We ran r2SCAN+D3(BJ)-ATM on Sc2AsPS8 (P1) and found that its CBM effective mass is 0.91 m₀. We ran DFT-r2SCAN on CaSnSSe (Pmm2) (remark: doubtful: the gap is so narrow that the bands may be inverted) and found that its CBM effective mass is 0.20 m₀. We ran DFT-r2SCAN on Cd3ZnS3Se (R3m) and found that its CBM effective mass is 0.15 m₀. We ran DFT-PBEsol on AgCaAsS4 (I-4) and found that its CBM effective mass is 0.31 m₀. We ran DFT-PBEsol on TiSi3C4 (Cm) and found that its CBM effective mass is 0.57 m₀. We ran DFT-r2SCAN on Hg3HfTi2N6 (C2/m) (remark: doubtful) and found that its CBM effective mass is 0.39 m₀. We ran r2SCAN+D3(BJ) on Ba2Ca2O2SeTe (P3m1) and found that its CBM effective mass is 0.37 m₀. When ScInWO6 (P-31c) is calculated with vdW-DF3-opt1, the CBM effective mass is 1.04 m₀.